With RPBE on rescaled rev-vdW-DF2 geometries, we obtain for subsurface interstitial O under the ferromagnetic Ni(111) surface (O in its lowest-energy position at 2.15–4.3 Å depth, 2.1 atoms nm⁻²) (remark: the same calculation in rev-vdW-DF2 missed its lab check on pure metals) an E_abs(O) relative to gas-phase H2O minus H2 (negative = energetically favorable) of 3.18 eV and an E − E(O on surface) of 2.91 eV.

With r²SCAN with HSE06 band edges, we obtain for iridium substituting for germanium in zinc-blende GeSi (chemical potentials referenced to the elemental phases) (remark: not checked against measurements) a defect formation energy E^f for a mid-gap Fermi level of 0.27 eV and a q minimizing the formation energy E_f(q) at EF = Eg/2 above the VBM of 0.00 e.

With LC-ωPBE-D3(BJ)/SMD//B3LYP-D4, we obtain for the aqueous cleavage of the Zr-O bond of Zr(OH)2F-OZr(OH)3 (a cluster model of ZrO2) by H2O2 (keeping its O-O bond) (3 further explicit waters, etchant at 1 mol/L, a path on which the metal first binds the new group) (remark: this method missed its lab check; the change with temperature is unreliable; a lower path may exist; the metal has fewer neighbors than in many solids, so may react far more easily than its film; the metal may hold too few waters; ωB97M-V's barriers on metals are below measured ones; forms with a further bridge, which can be much lower, were left out) a log10 of the Eyring rate constant per bond (s⁻¹) at 80 °C and 1 M etchant of -1.6.

With DFT (PBEsol), we obtain for the band of the As-H stretch of AsH bonded to Al and C (one mode per cell) at the reacting site after the step AsH2C(CH3)3(g) → AsHC(CH3)3* + H* (at two bonded surface atoms (bare Al and bare As)) on clean AlAs(110) (computational cell 1.4 nm² in area) (remark: the product may have lower forms) a harmonic normal-mode frequency of 2053 cm^-1.

Calculations on a Si atom (bonded to 2 H and 2 Cl) of intact adsorbed SiH2Cl2 on bare AlN (10-10) substrate (adsorption density 1.08 nm⁻²) with r²SCAN ΔSCF on r²SCAN+rVV10 geometries (remark: its lab check passed, but had no case like this; at best metastable, as a reacted form is lower; less sure, as electrons probably drifted into a level that the hole pulls down) yield an EB(Si 2p3/2) (adsorbate-free surface E_vac = 0, calibrated to one experimental line) of 108.45 eV.

Calculations on the reaction MoCl4* + H2 → MoHCl3* + HCl on Si(100)-(2×1), with one H on each dimer atom, carrying the product of Si-H* + MoCl5 → Si-MoCl4* + HCl (1.18 nm² cell) with r²SCAN+rVV10 yield a length of the new Mo-H bond in the product of 1.66 Å.

With DD-RSH-CAM, we obtain for gold substituting for zinc in Se1 Zn1 (remark: a charge may not be stable; this method missed its lab check on levels) a PL band width W(300 K) for electron capture by the 0 state of 0.27 eV.

Calculations on Co_Mo point defect in suspended monolayer 2H-MoSe2 with r²SCAN+rVV10 + spin-orbit coupling (remark: such values missed their lab check) yield a transition level ε(0/-1) measured from the VBM of 1.06 eV, a transition level ε(0/-1) measured down from the CBM of 0.40 eV, a (0/-1) transition level referenced to vacuum of -4.42 eV, a transition level ε(-1/-2) measured from the VBM of 1.84 eV, a transition level ε(-1/-2) measured down from the CBM of -0.38 eV and a (-1/-2) transition level referenced to vacuum of -3.64 eV.

Calculations on the aqueous conversion of [CeF(OH)(H2O)6]²⁺ (square antiprismatic, singlet) to [CeF(OH)(H2O)5]²⁺ (capped trigonal prismatic, singlet) (water in the balanced reaction taken as liquid) with r²SCAN-D4/SMD//B3LYP-D4 with no outer waters (remark: not checked against measurements) yield a standard Gibbs free energy change at 25 °C of 3.8 kJ mol⁻¹.

With dielectric-dependent range-separated hybrid r²SCAN, we obtain for Sn-site B in free-standing 1T-SnS2 single layer (remark: such values missed their lab check) a transition level ε(+1/-1) measured from the VBM of 2.17 eV, a transition level ε(+1/-1) measured down from the CBM of 1.42 eV and a (+1/-1) transition level referenced to vacuum of -5.86 eV.

Calculations on titanium substituting for gallium neighboring a missing gallium atom in beta-Ga2O3 (C2/m, No. 12) (at the global minimum of its migration energy profile) with r2SCAN meta-GGA (remark: not checked against measurements) yield a relaxation volume ΔV_rel of the -2 charge state, Fermi energy at the valence band edge of 2.9 Å^3 and a ΔV_rel (q = -2, EF = EC) of -11.5 Å^3.

Calculations on gaseous SiMe2(iPr)⁺ (singlet, cation of: isopropyldimethylsilicon) with ωB97X-D3(BJ) yield a Si Hirshfeld charge of 0.68 e, a stockholder (Hirshfeld) charge on each methyl ligand of 0.08 e and a Hirshfeld charge on the isopropyl group of 0.16 e.